Compound  System  Method  Remark  XPS chemical shift ΔEb of the O 1s level relative to its mean in the defect-free film [eV]
amorphous InGaZnO4 (cooled at 270 K/ps)  O atom (neighbours Ga at 1.87 Å (which has 4 O), In at 2.12 Å (4 O), In at 2.16 Å (5 O); 2.61 Å from the defect) at an O vacancy holding one H (charge +1; as H on metal; the missing O was bonded to 2 In, 1 Ga and 1 Zn; nearest metals Ga at 1.8 Å, In at 2.2 Å, In at 2.3 Å, Zn at 2.4 Å and In at 3.6 Å)  HSE06 ΔSCF on r²SCAN geometries  not checked against measurements; a learned potential made the glass; without the cell's charged background, about 0.2 eV higher per unit of positive charge  0.62